DFT results

AlAs4Ga4N (#160) by GFN1-xTB (tight binding) → second-order elastic constant C44 24.63 GPa, Hill-averaged Poisson ratio 0.310, empirically estimated Vickers hardness 4.205 GPa, longitudinal sound speed in the polycrystalline material 4.571 km/s, aggregate shear-wave velocity VS 2.399 km/s, θD^el 288.3 K
Co2RuSi6 (#164) by MACE-MPA-0 (machine-learned potential) → second-order elastic constant C44 46.84 GPa, Hill-averaged Poisson ratio 0.406, longitudinal sound speed in the polycrystalline material 6.480 km/s, aggregate shear-wave velocity VS 2.572 km/s, θD^el 362.7 K
B6Ba2NiO12 (#148) by PET-OMat-S (machine-learned potential) → second-order elastic constant C44 19.35 GPa, Hill-averaged Poisson ratio 0.262, longitudinal sound speed in the polycrystalline material 5.246 km/s, aggregate shear-wave velocity VS 2.979 km/s, θD^el 432.8 K
CdMg2S4Zn (#156) by PET-OMAD-S+D3(BJ) (machine-learned potential) → second-order elastic constant C44 14.91 GPa, Hill-averaged Poisson ratio 0.371, longitudinal sound speed in the polycrystalline material 5.107 km/s, aggregate shear-wave velocity VS 2.309 km/s, θD^el 278.5 K
Mn3Cu3HgAl5 (P4mm) by MACE-MPA-0 (machine-learned potential) → second-order elastic constant C44 69.70 GPa
Li3Au (Fm-3m) by revPBE → second-order elastic constant C44 27.74 GPa, Hill-averaged Poisson ratio 0.356
AgAuSn (#139) by MACE-MPA-0 (machine-learned potential) → second-order elastic constant C44 18.45 GPa, Hill-averaged Poisson ratio 0.392, longitudinal sound speed in the polycrystalline material 2.795 km/s, aggregate shear-wave velocity VS 1.179 km/s, θD^el 143.4 K
FeNi6Pt (#123) by EAM (force field) → second-order elastic constant C44 116.5 GPa